Computed values

## 33 nm of Si with 3×10²⁰ cm⁻³ As on 5×10¹⁸ cm⁻³ B, after 0.05 s at 1250 °C with 5 times the interstitials
PBEsol results
dopant drive-in: 9.38 nm
sheet resistance: 162 Ω/sq
dopant roll-off at the junction: 1.87 nm/decade
electrically active impurity concentration at the surface: 24.6 10¹⁹ cm⁻³